Calculated properties

compound  symmetry  method  total magnetic moment per atom [Bohr magnetons per atom]
Li2Ca3Mg2F12 (lithium calcium magnesium fluoride)  I41/acd, tetragonal  DFT-r2SCAN  0.00
ScInF6 (scandium indium fluoride)  P312, trigonal  r2SCAN+rVV10  0.00
MgNb4Sn2Ge  I4/mcm  DFT-r2SCAN  0.00
Na2SnS3 (sodium tin sulfide)  C2/c, monoclinic  DFT-r2SCAN  0.00
AlSr2H4I3  P21, monoclinic  r2SCAN+rVV10  0.00
Os3IrB4 (osmium iridium boride)  P-6m2, hexagonal  DFT-PBEsol  0.00
Rb6Na2Nb2O9  P-1  DFT (LDA)  0.00
LaPtH  Cmcm  r2SCAN+rVV10  0.00